DFT results

crystal; space group; case; theory; result
Sn7Cu2Ca6; C2/m; -; r2SCAN meta-GGA; formation energy -0.6 eV/atom
AlCo6Ge; P4/mmm; -; DFT (PBEsol); volume 11 Å³/atom
Bi4MnFe3O12; P1; -; r2SCAN meta-GGA; magnetic moment 0.1 μB/atom
SnBaS3; Pnma; (0 1 1) face; r2SCAN meta-GGA; ionization potential 5.6 eV